compound & space group & system & method & remark & surface energy [J/m²] \\
\hline
(001) TlICl4 surface & I4/mcm, tetragonal & - & DFT-r2SCAN & may be polar & 0.38 \\
Ca3SbN & P63/mmc & (10-10) surface & r2SCAN+rVV10 & may be polar & 1.08 \\
(111) CsCl-type MnHg surface & Pm-3m, cubic & - & DFT-r2SCAN & perhaps lowered by a distortion & 0.98 \\
(110) Sr8P5I surface & I-4, tetragonal & - & r2SCAN+rVV10 & may be polar & 0.77 \\
(211) Hg2SnSiAs4 surface & I-4, tetragonal & - & DFT-r2SCAN & - & 0.50 \\
CsHg3Bi & Cmcm & (111) surface & r2SCAN+rVV10 & - & 0.40 \\
Ta2Nb3Mo2 & R-3m & (10-17) surface & DFT-r2SCAN & - & 2.60 \\
(11-22) Sr4Zn3Si5 surface & P63/mmc, hexagonal & - & DFT-r2SCAN & - & 0.93 \\